Calculated properties

At the r²SCAN level, TiGaGe(131) (space group Cmcm) shows a surface energy of 1.3 J/m2.
According to r²SCAN, Ga4SnS7(100) (space group Pc) has a surface energy of 0.4 J/m2.
According to r2SCAN+rVV10, BiInTe(01-13) (space group P-3m1) has a work function of 4.0 eV.
At the r2SCAN+rVV10 level, LaCoSb2(101) (space group P4/nmm) shows a surface energy of 1.0 J/m2.